{"formula": "La2NiZrO6", "sg": "R-3", "xc": "hybrid DFT (HSE06)", "remark": "not the ground state", "density [g/cm³]": 6.681, "mean distance to the nearest neighbour [Å]": 2.131, "lattice constant a [Å]": 5.743, "lattice constant c [Å]": 13.67, "mean distance from the Zr site to its 6 nearest neighbours [Å]": 2.072}
{"formula": "NiZrO3", "sg": "R-3", "xc": "DFT (r2SCAN)", "volume [Å³ per atom]": 11.4}